First-principles data

When Mo4STe7 (space group No. 8) (biaxially strained by -1% in the (001) plane) is calculated with rev-vdW-DF2, the V/N is 24.1 Å³ per atom.
When Fe3CoPt3Ni5 (space group No. 47) is calculated with PBEsol, the V/N is 11.9 Å³ per atom.
We ran PBEsol on CuAu-ordered InGaSb2 (space group P-4m2) (+2.4% uniaxial strain along [100]) and found that its V/N is 31.9 Å³ per atom.
We ran PBE+D3(BJ) on ZrPtS4 (space group P2/c) (at 1 GPa) and found that its V/N is 19.5 Å³ per atom.